Simulation summary

Formula  Symmetry  System  Method  Lowest optical phonon at the zone centre (negative if imaginary) [cm⁻¹]
Mg3Y2Mn  P4/mmm  -  MACE-MPA-0 (machine-learned potential)  71.21
tetragonal NiSi  P4/nmm, tetragonal  -  PET-OMat-S (machine-learned potential)  181.7
hexagonal Ta5Zn  P-62m, hexagonal  -  DFT (PBEsol)  -55.27
cubic LiScNiSi  F-43m, cubic  -  rev-vdW-DF2  210.3
cubic MnPd2Pb  Fm-3m, cubic  -  DFT-LDA  101.3
trigonal ordered Sn0.25Ge0.125Si0.625  P3m1, trigonal  -  r2SCAN meta-GGA  49.58
BaYCuSe3  Cmcm  -1% biaxial strain in the (001) plane  DFT (PBEsol)  47.96
orthorhombic Ti2V3  Fmmm, orthorhombic  -  HSE06 hybrid DFT  -75.37